First-principles data

Within r²SCAN+rVV10, the 121Sb nuclear gamma resonance (NGR) spectrum of Sb16S3 (R-3m, no. 166) is found to have an average Mössbauer isomer shift (IS) referenced to InSb of -3.28 mm/s. Within r²SCAN+rVV10, the 121Sb nuclear gamma resonance (NGR) spectrum of Sc6Sb5Te (C2/m, no. 12) is found to have an average Mössbauer isomer shift (IS) referenced to InSb of 1.42 mm/s. Within DFT-r2SCAN, the 121Sb Mössbauer spectrum of YVRh2Sb2 (Pmn21) is found to have an average Mössbauer isomer shift (IS) referenced to InSb of 2.14 mm/s. Within DFT-r2SCAN, the 121Sb nuclear gamma resonance (NGR) spectrum of V12AlSb3 (Pmmm, no. 47) is found to have an average Mössbauer isomer shift (IS) referenced to InSb of 3.46 mm/s. Within DFT-r2SCAN, the 121Sb Mössbauer spectrum of AuSb2Se (Pmmm) is found to have an average Mössbauer isomer shift (IS) referenced to InSb of -3.82 mm/s. The 121Sb nuclear gamma resonance (NGR) spectrum of Ca3Cu2Sb3 (Cmcm, no. 63) was studied in DFT-r2SCAN, where its average Mössbauer isomer shift (IS) referenced to InSb equals 1.01 mm/s. The 121Sb nuclear gamma resonance (NGR) spectrum of Nb3V3Sb2 (Pmm2, no. 25) was studied in DFT-r2SCAN, where its average Mössbauer isomer shift (IS) referenced to InSb equals 3.37 mm/s. The 121Sb Mössbauer spectrum of Ta3Nb3Sb2 (Pmm2) was studied in DFT-r2SCAN, where its average Mössbauer isomer shift (IS) referenced to InSb equals 3.56 mm/s.